Computed values

| crystal | symmetry | functional | elastic stiffness constant C33 [GPa] | elastic stiffness constant C44 [GPa] | Poisson's ratio (Hill) | polycrystalline longitudinal sound velocity [km/s] | transverse elastic wave velocity in the polycrystal [km/s] | Debye temperature from elastic constants [K] |
|---|---|---|---|---|---|---|---|---|
| CaMg2As2 | #164 | r2SCAN | 95.97 | 43.44 | 0.202 | 5.678 | 3.469 | 399.4 |